Calculated properties

| formula | symmetry | theory | AFQMC cohesive energy [eV atom⁻¹] | relative correlation contribution to the cohesive energy [%] | experiment |
|---|---|---|---|---|---|
| zinc-blende cuprous chloride | F-43m, No. 216 | AFQMC on cohesion (with the RPA's size correction) | 3.18 | 41 | cohesive energy = 143 kcal/mol (four-coordinate structure) |
| MgAs2O6 | P-31m, No. 162 | AFQMC on cohesion (with the RPA's size correction) | 4.54 | 51 | - |